a single W adatom on Cu(100) with Au in a quarter of its top layer by GGA-PBEsol (remark: the same calculation in r2SCAN+rVV10 missed its lab check on metal adatoms; the adatom is metastable, as it's lower once it enters or rearranges the surface; the adatom is partly embedded, or the surface buckles under it; functionals disagree on its spin; the added element's arrangement is assumed) => adatom adsorption energy, E_ads = E(slab+atom) − E(slab) − E(atom) -4.051 eV